Computed values

Formula	Space group	Functional	Remark	Energy relative to the Ama2 structure [meV/atom]
CrBrI₂	Amm2	DFT (LDA)	not the ground state; doubtful: it includes the strain energy of another functional's geometry	-0.100